DFT results

* Mg2BeSeTe2 (Imm2), -1.2% biaxial strain parallel to (010): HSE06 length of lattice vector a 4.116 Å, lattice parameter b 13.02 Å, cell length c 5.982 Å, mass density 4.058 g/cm³, ⟨dNN⟩ 2.456 Å, smallest first-neighbour distance of tellurium 2.434 Å
* Au4Mn (C2/m): MACE-MPA-0 (machine-learned potential) (remark: not the ground state) V/N 17.5 Å³ per atom
* Ti2MoNbO8 (C222): HSE06 net spin moment 0.25 μB/atom
* Ge2Si11C (Imm2): r2SCAN V/N 18.8 Å³ per atom
* In3FeZr2 (P6_3/mmc): PBEsol (remark: not the ground state) calculated band-gap energy 0.00 eV
* Ti3MoS4Se4 (P3m1): HSE06 calculated band-gap energy 0.00 eV
* Al2Pt4MnNb (P4/mmm): HSE06 (remark: not the ground state; doubtful: it includes the strain energy of another functional's geometry) formation enthalpy -0.86 eV atom⁻¹
* In2Y2SeS5 (Cm): B1WC calculated min. direct gap 1.542 eV
* InPt2Ti2Sb (I-42d): LAK harmonic average of the effective mass of holes over crystal directions 0.760 m0
* VYSe4 (I4_1/a): r2SCAN harmonic average of the effective mass of holes over crystal directions 1.135 m0
* MoHf3N3 (R3m): PET-MAD-S 1.6 (machine-learned potential) bulk elastic modulus 205 GPa
* AlVO3 (P6_3/mmc), AFM ↑↑↓↓: LDA net spin moment 0.00 μB/atom
* Sn5AuSc (P4/mmm): N12 formation enthalpy -0.22 eV atom⁻¹
* Ni5PdPt (Imm2): PBEsol V/N 11.8 Å³ per atom
* NbCo2Cu (I4/mmm): MACE-MPA-0 (machine-learned potential) V/N 12.6 Å³ per atom
* Fe2Y4Cd3 (P2/m), spin polarization neglected: HSE06 (remark: doubtful: it includes the strain energy of another functional's geometry) E − EFM (reference started ferromagnetic) 1090 meV per Fe atom